DFT results

Formula, Symmetry, Method, Result
Ba3Pb2Si3O11, "P-6, hexagonal", HSE06, theoretical minimum direct band gap 4.14 eV; theoretical E_gap with SO coupling 4.05 eV
Li5Lu3HfPt12Be51, "Pmm2, orthorhombic", r2SCAN, atomic volume 10.0 Å^3/atom
K2BaBeI4Br2, Cmc21, HSE06, theoretical minimum direct band gap 5.13 eV; theoretical E_gap with SO coupling 4.91 eV
Ba6SrYb2Al6O18, "Pnnm, orthorhombic", HSE06, theoretical band gap 1.80 eV
BaFeN2, "C2/c, monoclinic", r2SCAN, formation energy per atom -0.54 eV per atom
BeNiO2, "P42/mmc, tetragonal", r2SCAN, atomic volume 8.2 Å^3/atom
K3In3Ge12Si8, "Pm-3n, cubic", HSE06, theoretical minimum direct band gap 1.16 eV
LaY3Rh3PtSbTe3, "P63mc, hexagonal", r2SCAN+rVV10, density 8.38 g/cm3; ΔE vs. competing phases 52 meV per atom; atomization energy per atom 5.51 eV per atom; total DOS at the Fermi energy 0.13 per eV per atom